Computed values

SnAg2SeS2 in Cmc2_1, F_S by r2SCAN+rVV10 with HSE06 band edges → transition level above valence band (+1/-1) 0.82 eV, transition level below conduction band (+1/-1) 0.22 eV
TmRbP4O12 in P2_1/c, Cl_O, site 4e at 0.16 0.71 0.1 by r2SCAN with HSE06 band edges → zero phonon line (hole capture at charge -1) 4.05 eV, relaxation energy (hole capture at charge -1) 1.69 eV, mean phonon energy (hole capture at charge -1) 59 meV, classical barrier to nonradiative capture (hole capture at charge -1) 0.83 eV, emission peak if radiative (hole capture at charge -1) 2.37 eV, emission width at 300 K (hole capture at charge -1) 0.82 eV
alpha-SrCN2 in Pnma, Si on N's site, site 4c at 0.42 0.25 0.32 by r2SCAN with HSE06 band edges (remark: further charges may be stable) → unpaired electrons (charge +3) 0.00, unpaired electrons (charge 0) 1, unpaired electrons (charge -1) 0.00
Si3N4, Li migration by the interstitial mechanism, β-phase, charge +1 by r²SCAN (remark: this method missed its lab check) → migration barrier (along [0 0 1]) 0.03 eV
CrSbS3 in P2_1/m by HSE06 → calculated layer band gap 1.19 eV
ordered Hf0.5Zr0.5O2 in Pc, V_O–Sc_Hf pair, an ordered alloy by HSE06 → transition level above valence band (-1/-2) 5.32 eV, transition level below conduction band (-1/-2) 0.27 eV, transition level above valence band (-2/-3) 5.35 eV, transition level below conduction band (-2/-3) 0.23 eV
PuNBr in P4/nmm by r2SCAN+rVV10 → layer net moment 4 μB per formula unit, layer thickness between outermost nuclei 5.64 Å, layer spacing in the crystal 7.97 Å, shortest contact between layers 3.67 Å
ZnSO4·H2O in C2/c, (010) surface, ending in half a plane of Zn over 2 O by r²SCAN → outer atoms move out from slab middle (Zn) -1.36 Å
SrTl2O2 in R-3m by r2SCAN+rVV10 → calculated least direct gap 2.05 eV, calculated band gap with spin-orbit coupling 1.89 eV
AlGaAg2Te4 in I-4, V_Al by r2SCAN+rVV10 with HSE06 band edges (remark: further charges may be stable) → transition level above valence band (-2/-3) 1.11 eV, transition level below conduction band (-2/-3) 0.53 eV
HgC4N2H4Br2 in C2/m by HSE06 → calculated layer band gap 2.73 eV
stranskiite (CuZn2As2O8), (001) slab, terminated by O over O and Zn by r²SCAN → outer atoms move out from slab middle (O) 0.04 Å
scheelite WSrO4 in I4_1/a, V_Sr migration, ion charge: 2, path: the easiest by HSE06 on a learned potential's paths → migration barrier 1.70 eV
NaH2SeI in Pmma by HSE06 → calculated layer band gap 4.30 eV
cubic spinel Al2ZnS4, self-localized hole by r²SCAN (remark: no self-trapped carrier was found) → trapping energy 0.00 eV
Y2Si2O7(103) surface in P2_1/m, terminated by SiO2 over Y2O3, from the bulk band edges by r²SCAN → ionization energy 6.69 eV